Calculated properties

We ran PBEsol on Pb4Ti2ZrSnO12 in No. 42 (remark: doubtful) and found that its directionally averaged hole effective mass (harmonic mean) is 0.560 mₑ.
When CaB2F8 in No. 12 is calculated with HSE06 (remark: doubtful), the directionally averaged hole effective mass (harmonic mean) is 6.923 mₑ.
When Li6S2Se in No. 139 is calculated with PBEsol, the directionally averaged hole effective mass (harmonic mean) is 0.699 mₑ, the VRH shear modulus G is 30.46 GPa, the E_VRH is 72.90 GPa, the elastic constant C11 is 81.05 GPa and the elastic constant C12 is 18.21 GPa.
When K2Cu2SiC3 in I4mm is calculated with rVV10, the directionally averaged hole effective mass (harmonic mean) is 1.064 mₑ.
When Cs2TlH3F6 in C2/m is calculated with PBEsol (remark: doubtful), the directionally averaged hole effective mass (harmonic mean) is 4.349 mₑ.
When K4H3F in No. 139 is calculated with rMS-RPBEl, the directionally averaged hole effective mass (harmonic mean) is 1.451 mₑ.
We ran OFR2 on K2AsOF5 in No. 107 (remark: doubtful) and found that its directionally averaged hole effective mass (harmonic mean) is 3.286 mₑ.
We ran r2SCAN on LaLuO3 in No. 12 (remark: doubtful) and found that its directionally averaged hole effective mass (harmonic mean) is 2.270 mₑ.